isotropic Eliashberg theory in PBEsol gives ScNi₂Si₂ (space group I4/mmm, #139) a Tc (isotropic Migdal–Eliashberg) of 0.0 K.